Computed values

Q: What does vdW-DF2 give for tetragonal LaPd2As2 (I4/mmm)?
A: The lattice parameter a is 4.534 Å and the c-axis lattice parameter is 10.786 Å.

Q: What does vdW-DF2 give for spinel Tm2CdS4?
A: The lattice parameter a is 11.398 Å.
As measured, Tm2CdS4 (Fd-3m) has a = 11.1 Å (spinel).